First-principles data

Within DFT (r2SCAN), wurtzite AlP is found to have an elastic shear modulus of 50 GPa and a tensile modulus of 127 GPa. rhombohedral Rb<sub>4</sub>Hf<sub>5</sub>O<sub>12</sub> (R-3) was studied in r²SCAN+rVV10, where its net magnetic moment μ equals 0.00 μ_B/atom. Within r²SCAN+rVV10, a (310)-oriented surface of monoclinic LiBiO<sub>2</sub>(OH)<sub>2</sub> (C2/c) is found to have a surface energy γ of 0.52 J m⁻². tetragonal BeAl<sub>2</sub>SnP<sub>4</sub> (I-4) was studied in hybrid DFT (HSE06), where its theoretical electronic band gap equals 1.91 eV. Within r²SCAN+rVV10, monoclinic CsInSb (C2/m) is found to have a mass per unit volume of 5.03 g/cm³, an E<sub>hull</sub> (compound itself excluded from the hull) of 30 meV atom⁻¹ and a cohesive energy of 2.59 eV atom⁻¹. Ti3NbC2N2 (R-3m) was studied in DFT (PBEsol), where its elastic shear modulus equals 205 GPa and its tensile modulus equals 498 GPa. Within hybrid DFT (HSE06), rhombohedral CaCdS<sub>2</sub> (R-3m) is found to have a theoretical E<sub>g</sub> (direct) of 3.66 eV and a theoretical band gap with SOC of 3.44 eV. A dilute O solute in CaY4N4 (I4/m) was studied in DFT (r2SCAN), where its N-site substitutional solution enthalpy of O equals -6.81 eV, its E<sub>sol</sub>(O_N) at the solubility limit equals 0.13 eV and its O_N defect relaxation volume ΔV<sub>rel</sub> equals -1.9 Å3. Na7Cu2Ag2TlAs4 (Cm) was studied in r²SCAN+rVV10, where its heat of formation equals -0.38 eV atom⁻¹. Within r²SCAN+rVV10, the (110) surface of Y3AsSe3 (Pm-3m) is found to have an IP of 4.53 eV. Within HSE06+D3, cubic ordered Hg<sub>0.125</sub>Cd<sub>0.875</sub>Te (F-43m) is found to have a theoretical band gap with SOC of 1.08 eV, a mass per unit volume of 6.23 g/cm³ and an E<sub>hull</sub> (compound itself excluded from the hull) of 4 meV atom⁻¹. Within DFT (PBEsol), K2Th2O5 (C2/m) is found to have a heat of formation of -2.97 eV atom⁻¹. Within r²SCAN+rVV10, K3TlNbO3F3 (Amm2) is found to have a net magnetic moment μ of 0.00 μ_B/atom. hexagonal Lu<sub>2</sub>HfCO<sub>2</sub> (P6<sub>3</sub>/mmc) was studied in DFT (r2SCAN), where its net magnetic moment μ equals 0.00 μ_B/atom. Within DFT (r2SCAN), tetragonal YPaSb<sub>2</sub> (P4/nmm) is found to have an atomic volume of 30.1 Å^3/atom. Within DFT (r2SCAN), a (111)-oriented surface of orthorhombic Mo<sub>3</sub>NiPt<sub>2</sub> (Cmmm) is found to have a vacuum work function of 4.34 eV.